Task: estimate the transition-state theory on r2SCAN+rVV10 result for the reaction B-O + H2O → B-OH + H-O of one molecule with one B-O bond in borosilicate glass with an atomic ratio B:Si = 4:15 (modeled as Si30B8O72) (one site chosen for a low-lying TS, bond length 1.36 Å, attacked B neighbors: 3 O, leaving O neighbors: 1 B + 1 Si, B–O–Si angle: 141°) (remark: not checked against measurements; the glass is a bond-switching model; no tunnelling or back reaction).
Answer: common logarithm of the preexponential factor A in s⁻¹ (T = 900 °C, zero-point contribution included) 13.3

Q: What does transition-state theory on r2SCAN+rVV10 give for the reaction Si-CH3 + HF → Si-F + CH4 of one molecule with one Si-CH3 bond in porous OSG (SiCOH) with CH3/Si = 2/3 (Si27C18O45H54 cell) (one bond selected for low E_product, r = 1.84 Å, θ(Si–C–X) = 109°/111°/113°, nearest neighbors of attacked Si: 3 O and 1 C, of leaving C: 3 H and 1 Si) (remark: not checked against measurements; the glass is a bond-switching model; no tunnelling or back reaction)?
A: The common logarithm of the preexponential factor A in s⁻¹ (T = 900 °C, zero-point contribution included) is 12.5.

Task: estimate the transition-state theory on r2SCAN+rVV10 result for the reaction Si-O + HF → Si-F + H-O of one molecule with one Si-O bond in Si28B6P4O75 glass (a borophosphosilicate with Si, B and P in the atomic proportions 14:3:2) (for one 1.6 Å Si–O bond chosen for its low-energy transition state, attacked Si coordinated by 4 O, leaving O by 2 Si, Si–O–Si angle 138°) (remark: not checked against measurements; the glass is a bond-switching model; the highest of 2 saddles; no tunnelling or back reaction).
Answer: common logarithm of the preexponential factor A in s⁻¹ (T = 25 °C, zero-point contribution included) 14.4, log₁₀ k (k in s⁻¹, from the reactant complex, 400 °C) 6.9, lg r at 400 °C (reaction frequency r per bond in s⁻¹, gas uptake equilibrated at 1 bar) 2.0, common logarithm of the preexponential factor A in s⁻¹ (T = 400 °C, zero-point contribution included) 13.5, log₁₀ k (k in s⁻¹, from the reactant complex, 900 °C) 9.4 and lg r at 900 °C (reaction frequency r per bond in s⁻¹, gas uptake equilibrated at 1 bar) 3.5

Task: estimate the transition-state theory on r2SCAN+rVV10 result for the reaction Si-O + HF → Si-F + H-O of one molecule with one Si-O bond in H-free amorphous silicon oxycarbide with 9 at.% C (Si42C10O64 model) (scissile bond 1.68 Å, one site picked for low product energy, Si reaction center bound to 3 O and 1 C, departing O bound to 2 Si at 125° from the scissile bond) (remark: not checked against measurements; the glass is a bond-switching model; no tunnelling or back reaction).
Answer: common logarithm of the preexponential factor A in s⁻¹ (T = 900 °C, zero-point contribution included) 12.1

Task: estimate the transition-state theory on r2SCAN+rVV10 result for the reaction Si-O + NH3 → Si-NH2 + H-O of one molecule with one Si-O bond in organosilicate glass (SiCOH) with CH2 as a quarter of its bridges (modelled as Si32C16O48H32) (at one 1.62 Å bond picked for a low transition state, with the attacked Si bonded to 4 O, and the leaving O to 2 Si at an angle of 162° to the bond) (remark: not checked against measurements; the glass is a bond-switching model; no tunnelling or back reaction).
Answer: common logarithm of the preexponential factor A in s⁻¹ (T = 25 °C, zero-point contribution included) 13.8, log₁₀ k (k in s⁻¹, from the reactant complex, 400 °C) 2.8, lg r at 400 °C (reaction frequency r per bond in s⁻¹, gas uptake equilibrated at 1 bar) -3.5, common logarithm of the preexponential factor A in s⁻¹ (T = 400 °C, zero-point contribution included) 13.2, log₁₀ k (k in s⁻¹, from the reactant complex, 900 °C) 7.1 and lg r at 900 °C (reaction frequency r per bond in s⁻¹, gas uptake equilibrated at 1 bar) 0.3

Q: What does transition-state theory on r2SCAN+rVV10 give for the reaction Si-O + HF → Si-F + H-O of one molecule with one Si-O bond in amorphous SiO2 of ordinary density, built by bond switching (at one 1.61 Å bond picked as typical, with the attacked Si bonded to 4 O, and the leaving O to 2 Si at an angle of 141° to the bond) (remark: not checked against measurements; the glass is a bond-switching model; the highest of 2 saddles; no tunnelling or back reaction)?
A: The common logarithm of the preexponential factor A in s⁻¹ (T = 900 °C, zero-point contribution included) is 12.0.

Task: estimate the transition-state theory on r2SCAN+rVV10 result for the reaction Si-CH3 + H2S → Si-SH + CH4 of one molecule with one Si-CH3 bond in amorphous hydrogenated silicon carbonitride (a-SiCN:H) containing 39 at.% hydrogen (Si36N22C28H54 model) (attack at the Si of one SiN2C2 unit, 1.86 Å bond taken as typical, leaving C attached to 3 H and 1 Si at 110°, 111° and 112° to this bond) (remark: not checked against measurements; the glass is a bond-switching model; no tunnelling or back reaction).
Answer: common logarithm of the preexponential factor A in s⁻¹ (T = 900 °C, zero-point contribution included) 12.3

Task: estimate the transition-state theory on r2SCAN+rVV10 result for the reaction Si-O + NH3 → Si-NH2 + H-O of one molecule with one Si-O bond in organosilicate glass (SiCOH) with one methyl group to each Si (modelled as Si22C22O33H66) (at one 1.65 Å bond picked for a low transition state and for a low product, with the attacked Si bonded to 3 O and 1 C, and the leaving O to 2 Si at an angle of 128° to the bond) (remark: not checked against measurements; the glass is a bond-switching model; no tunnelling or back reaction).
Answer: common logarithm of the preexponential factor A in s⁻¹ (T = 900 °C, zero-point contribution included) 11.0